Simulation summary

tetragonal CuAuAg2 [P4/mmm] by MACE-MPA-0 (machine-learned potential) → bulk elastic modulus 102 GPa
orthorhombic Al4CO4 [Cmc2_1] by DD-RSH-CAM → calculated Eg^dir 6.831 eV
ScAlN2 [P3m1], -2.25% uniaxial strain along [11-20] by r²SCAN → atomic volume 12.3 Å3/atom
monoclinic InB2NSb2 [Cm] by HSE (remark: doubtful) → mean density of states in a window of roughly ±0.2 eV centred on EF 0.159 states/eV per atom
A-type Y2O3 [P-3m1] by HSE → calculated Eg^dir 6.080 eV [experimental value: Y2O3 (cubic, Ia-3): band gap = 5.6 eV]
cubic AgCaAs [F-43m] by GGA-PBEsol → lowest optical phonon frequency at Γ (imaginary shown as negative) 128.6 cm^-1
cubic HfMg4SiO8 [F-43m] by r²SCAN → electron band mass 0.40 m_e
Ta2NiIrPt2Zn2 [C222], -1.6% biaxial strain in the (001) plane by GGA-PBEsol → atomic volume 14.2 Å3/atom